non-SCC DFTB (tight binding) run on α-quartz SiO2 in P3_121, trigonal, ε_biax = -1% in the (0001) plane finished: E(ε) − E(0) = 0.604 meV per atom, mean in-plane stress σ_∥ (positive = tensile) = -0.798 GPa
MACE-MPA-0 (machine-learned potential) run on TaNb2MoC3 in R3m finished: E_f = -0.48 eV per atom
DFT-LDA run on Sn4SSeTe2 in Pm, monoclinic, ε_biax = -0.8% in the (001) plane finished: atomic volume = 26.9 Å3/atom
SevenNet-l3i5 (machine-learned potential) run on In2GeSiO7 in Cm, monoclinic, ε_biax = +2.4% in the (010) plane finished: E(ε) − E(0) = 8.735 meV per atom, mean in-plane stress σ_∥ (positive = tensile) = 4.578 GPa
DFT (PBE) run on NiCoBr4, freestanding sheet, +0.75% equibiaxial in-plane strain finished: magnetization M = 0.83 μB per atom
DFT (PBE) run on Be3NBi in Pmmm, orthorhombic finished: atomic volume = 13.1 Å3/atom
MACE-MPA-0 (machine-learned potential) run on Li2TaNbO6 in C2/m finished: frequency of the highest optical mode at Γ in the computed cell = 743.9 1/cm, energy per atom referenced to the C2 atomic arrangement = 0.339 meV per atom
DFT (PBEsol) run on CdCoB2 in Amm2, orthorhombic finished: atomic volume = 10.7 Å3/atom